First-principles data

monoclinic Ca₂MoO₅ (C2)
functional: HSE06
optical permittivity ε_opt: 3.36
optical index n: 1.83
birefringence Δn: 0.125
reflectivity below the band gap: 0.087
high-frequency polarizability α_∞: 12.7 Å³ per formula unit

monoclinic SrCaLaBiO₆ (Pc), hole transport
functional: r2SCAN with spin–orbit coupling
remark: The holes are so heavy that they may hop rather than move in bands, which the calculation assumes
Seebeck coefficient (1e+18 cm⁻³ doping, 300 K): 748 μV K⁻¹
Seebeck coefficient (1e+19 cm⁻³ doping, 300 K): 550 μV K⁻¹
Seebeck coefficient (1e+20 cm⁻³ doping, 300 K): 354 μV K⁻¹
Seebeck coefficient (1e+21 cm⁻³ doping, 300 K): 169 μV K⁻¹

Sr2CoTeO6 (P21/c), at 600 K
functional: r2SCAN+U
50% thermal conductivity accumulation frequency at 100 nm grain size: 69 1/cm
90% thermal conductivity accumulation frequency at 100 nm grain size: 589 1/cm

triclinic Ca₃MgFe₂(CO₃)₆ (P1̄)
functional: r2SCAN+U
highest phonon frequency ω_max: 1572 1/cm
highest zone-centre LO frequency: 1572 1/cm
DOS-weighted average phonon frequency ω_av: 557 1/cm
equivalent Debye temperature for the first phonon frequency moment: 1068 K
maximum phonon gap width Δω_max: 283 1/cm
ZPVE: 103.5 meV atom⁻¹

rhombohedral LiNbO₂ (lithium niobite) (R3m), hole transport
functional: HSE06 with spin–orbit coupling
(S²σ/τ)_max at T = 300 K: 3.7 ×10¹⁰ W/(m K² s)
(S²σ/τ)_max at T = 600 K: 11 ×10¹⁰ W/(m K² s)
(S²σ/τ)_max at T = 900 K: 27 ×10¹⁰ W/(m K² s)

orthorhombic Ba₂CuAu (Pmc2₁)
functional: r²SCAN
plasma frequency ω_p: 2.4 eV
square root of the mean-square Fermi velocity: 0.33 ×10⁶ m/s
ħω_ln: 6.8 meV
coupling-weighted RMS phonon energy: 8.1 meV
λ⟨(ħω)²⟩: 23 meV²
phonon energy at which the cumulative electron-phonon coupling λ(ω) reaches half its total: 7.2 meV

orthorhombic SrSF (Cmce), at 300 K
functional: r²SCAN
50% thermal conductivity accumulation frequency at 100 nm grain size: 75 1/cm
90% thermal conductivity accumulation frequency at 100 nm grain size: 190 1/cm

tetragonal Zn₄O₃S (I4̄2m), conduction electrons
functional: HSE06 with spin–orbit coupling
Seebeck coefficient (1e+18 cm⁻³ doping, 900 K): -446 μV K⁻¹
Seebeck coefficient (1e+19 cm⁻³ doping, 900 K): -253 μV K⁻¹
Seebeck coefficient (1e+20 cm⁻³ doping, 900 K): -96 μV K⁻¹